Calculated properties

Task: estimate the r2SCAN on r2SCAN+rVV10 geometries result for reacted H2Se (split into HSe (on Si and Ti) and H (on Si and Ti)) on bare, unpassivated (001) surface of the C54 polymorph of TiSi2 (areal coverage of 0.64 per square nanometer) (remark: the thin slab distorts; the surface is metastable, as it has a lower form; other products may be lower).
Answer: work function (WF) of the surface with the adsorbed species 3.82 eV

Task: estimate the r2SCAN on r2SCAN+rVV10 geometries result for intact adsorbed NiCp2 on clean Ru(0001) (areal coverage of 0.99 per square nanometer) (remark: partly dissociated, with a bond stretched by over 18%).
Answer: work function (WF) of the surface with the adsorbed species 3.68 eV

Q: What does r2SCAN on r2SCAN+rVV10 geometries give for the adsorbed product of the step SiH2Cl2 → SiH2Cl* + Cl* on bare Au(111) (coverage 0.86 per nm²) (remark: the real surface's full reconstruction is left out; the product may have lower forms)?
A: The work function (WF) of the surface with the adsorbed species is 5.39 eV.

Q: What does r2SCAN on r2SCAN+rVV10 geometries give for intact adsorbed NbCl5 on Ir(111) with a quarter monolayer of O adsorbed at fcc hollows in a (2×2) pattern (areal coverage of 0.98 per square nanometer) (remark: partly dissociated, with a bond stretched by over 18%; at best metastable, as a reacted form is lower; a bond of the surface opens)?
A: The work function (WF) of the surface with the adsorbed species is 6.50 eV.

Task: estimate the r2SCAN on r2SCAN+rVV10 geometries result for the adsorbed product of the step SiH2Cl2 → SiH2Cl* + Cl* on clean Cu(100) (areal coverage of 0.99 per square nanometer) (remark: the product may have lower forms).
Answer: work function (WF) of the surface with the adsorbed species 4.89 eV